{"formula": "gas-phase DEA reaction SiF2Cl2 + e⁻ → SiF2Cl⁻ + Cl", "xc": "ωB97M-V//ωB97X-D3(BJ)", "remark": "not checked against measurements", "Eth (thermochemical, 0 K) [eV]": 2.22}
{"formula": "10-cation-layer free-standing (11-20) slab of hexagonal wurtzite GaN (P63mc)", "case": "in-plane lattice: relaxed, reference area: as cut, surfaces: bare", "xc": "one-shot HSE06 on r2SCAN+rVV10 orbitals and geometries", "remark": "not checked against measurements; the k-mesh can miss a band edge", "mean ionization potential (IP) of the top and bottom surfaces [eV]": 6.66, "depth of the conduction band minimum below the vacuum level, averaged over both faces [eV]": 3.63, "computed band-gap energy (counting any surface states) [eV]": 3.03}
{"formula": "gas-phase formation of Al(CH3O)(CH3)2 and H2 from AlH(CH3)2 and CH3OH by protonolysis", "xc": "transition-state theory with Eckart tunneling on ωB97M-V//ωB97X-D3(BJ)", "remark": "this method missed its lab check on rates; overstated, as the saddle lies below the reactants", "log10 of the ratio of reaction rate to collision rate at 100 °C in the high-pressure limit": -0.9, "log10 of the ratio of reaction rate to collision rate at 200 °C in the high-pressure limit": -1.7, "log10 of the ratio of reaction rate to collision rate at 300 °C in the high-pressure limit": -2.2, "log10 of the ratio of reaction rate to collision rate at 400 °C in the high-pressure limit": -2.6}
{"formula": "amorphous InGaZnO4", "case": "In atom (bonded to 5 O; 3.13 Å from the defect) at interstitial H (charge -1; as H on metal; nearest metals Ga at 1.8 Å, In at 1.9 Å, Ga at 2.7 Å, Zn at 3.0 Å and In at 3.1 Å)", "xc": "HSE06 on r2SCAN geometries", "remark": "such values missed their lab check, which had only other elements; a learned potential made the glass; usually not the lowest form at this charge", "¹¹⁵In nuclear quadrupole coupling constant (C_Q) [MHz]": -200}